Crystal  Space group  Case  Theory  Remark  Result
Hf  P6$_3$/mmc  H$_\text{i}$ center, competing low-energy geometry, H–Hf coordination number 6, d(H–nearest ideal Hf site) = 2.23 Å  RPBE on rescaled r2SCAN geometries  not checked against measurements  ΔE without ZPE vs. the lowest-energy r2SCAN site (H next to 4 Hf) 0.12 eV
TiN  Fm-3m  B$_\text{i}$ center, competing low-energy geometry, B–N coordination number 4, d(B–nearest ideal N site) = 1.84 Å  PBEsol on rescaled r2SCAN geometries  not checked against measurements  ΔE without ZPE vs. the lowest-energy r2SCAN site (B next to 3 N and 1 Ti) -0.06 eV
Mo$_3$Al  Pm-3n  H$_\text{i}$ center, competing low-energy geometry, H–Mo coordination number 4, d(H–nearest ideal Mo site) = 1.75 Å  PBEsol on rescaled r2SCAN geometries  not checked against measurements  ΔE without ZPE vs. the lowest-energy r2SCAN site (H next to 3 Mo and 1 Al) 0.07 eV
TiSi$_2$  Fddd  H$_\text{i}$ center, alternative low-energy configuration, H coordinated to 2 Si and 2 Ti, 1.50 Å from the closest Si site of the defect-free lattice  r²SCAN  not checked against measurements  ΔE without ZPE vs. the lowest-energy r2SCAN site (H next to 2 Si and 2 Ti) 0.08 eV
Mo$_3$Si  Pm-3n  H$_\text{i}$ center, alternative low-energy configuration, H coordinated to 1 Si and 3 Mo, 1.63 Å from the closest Si site of the defect-free lattice  r²SCAN  not checked against measurements  ΔE without ZPE vs. the lowest-energy r2SCAN site (H next to 4 Mo) 0.20 eV
Pd$_2$Si  P-62m  H$_\text{i}$ center, alternative low-energy configuration, H coordinated to 3 Pd and 1 Si, 1.66 Å from the closest Pd site of the defect-free lattice  r²SCAN  not checked against measurements  ΔE without ZPE vs. the lowest-energy r2SCAN site (H next to 4 Pd) 0.04 eV
AuAl$_2$  Fm-3m  F$_\text{i}$ center, competing low-energy geometry, F–Al coordination number 2, d(F–nearest ideal Al site) = 1.50 Å  r²SCAN  not checked against measurements  ΔE without ZPE vs. the lowest-energy r2SCAN site (F next to 2 Al) 0.08 eV
Ta$_2$N  P-31m  H$_\text{i}$ center, alternative low-energy configuration, H coordinated to 6 Ta and 2 N, 2.14 Å from the closest Ta site of the defect-free lattice  r2SCAN+rVV10 on rescaled r2SCAN geometries  not checked against measurements  ΔE without ZPE vs. the lowest-energy r2SCAN site (H next to 6 Ta and 2 N) 0.05 eV
RuSi  Pm-3m  O$_\text{i}$ center, alternative low-energy configuration, O coordinated to 2 Si and 2 Ru, 1.60 Å from the closest Si site of the defect-free lattice  PBEsol on rescaled r2SCAN geometries  not checked against measurements  ΔE without ZPE vs. the lowest-energy r2SCAN site (O next to 2 Si) -0.14 eV
TiAlN$_2$  I4$_1$/amd  H$_\text{i}$ center, competing low-energy geometry, H–N coordination number 1, d(H–nearest ideal N site) = 0.90 Å  r2SCAN+rVV10 on rescaled r2SCAN geometries  not checked against measurements  relative energy (above r2SCAN's most stable site, which has H next to 2 Ti and 4 N and 2 Al; without zero-point energy) 0.12 eV
NiSi  Pnma  F$_\text{i}$ center, another low site, F takes a site of Si and pushes that atom out, F next to 1 Si and 2 Ni, host Si displaced off the lattice sites, 0.64 Å from the nearest ideal Si site  r2SCAN+rVV10 on rescaled r2SCAN geometries  not checked against measurements  relative energy (above r2SCAN's most stable site, which has F next to 1 Si and 2 Ni, host Si displaced off the lattice sites; without zero-point energy) 0.14 eV
TaN  P-6m2  C$_\text{i}$ center, another low site, C takes a site of N and pushes that atom out, C next to 1 N, host N displaced off the lattice sites, 0.61 Å from the nearest ideal N site  PBEsol on rescaled r2SCAN geometries  not checked against measurements  relative energy (above r2SCAN's most stable site, which has C next to 1 N, host N displaced off the lattice sites; without zero-point energy) -0.17 eV
V$_2$N  P-31m  H$_\text{i}$ center, alternative low-energy configuration, H coordinated to 6 V and 2 N, 1.96 Å from the closest V site of the defect-free lattice  r²SCAN  not checked against measurements  ΔE without ZPE vs. the lowest-energy r2SCAN site (H next to 6 V and 2 N) 0.05 eV
Pd  Fm-3m  N$_\text{i}$ center, competing low-energy geometry, N–Pd coordination number 6, d(N–nearest ideal Pd site) = 1.96 Å  r²SCAN  not checked against measurements; run without spin, though r2SCAN would give the crystal moments  ΔE without ZPE vs. the lowest-energy r2SCAN site (N next to 4 Pd) 0.02 eV
W$_2$C  P-31m  H$_\text{i}$ center, other low-energy geometry: H_C with the ejected host C off-lattice, H–W coordination number 6, H offset 0.42 Å from the nearest ideal C site  r2SCAN+rVV10 on rescaled r2SCAN geometries  not checked against measurements  ΔE without ZPE vs. the lowest-energy r2SCAN site (H next to 6 W and 2 C) 0.26 eV
Al3Sc  Pm-3m  interstitial H, another low site, H next to 3 Al and 1 Sc, 1.72 Å from the nearest ideal Al site  PBEsol on rescaled r2SCAN geometries  not checked against measurements  ΔE without ZPE vs. the lowest-energy r2SCAN site (H next to 2 Al and 2 Sc) 0.06 eV